First-principles data

With DFT (r2SCAN), we obtain for the 119Sn Mössbauer spectrum of Hf6Sn2As (P-62m, #189) a Sn isomer shift δ (vs. CaSnO3 or SnO2) of 1.60 mm/s, a Mössbauer quadrupole splitting of tin of -0.67 mm/s, a tin electric field gradient (V_zz) of 8.10 ×10²¹ V/m² and a Sn quadrupolar asymmetry parameter η_Q of 0.00. With DFT (r2SCAN), we obtain for Mg6ZnSn (P4/mmm, #123) a mean net atomic charge of Mg from Bader analysis of 1.06 e, a mean net atomic charge of Zn from Bader analysis of -3.02 e and a mean net atomic charge of Sn from Bader analysis of -3.33 e.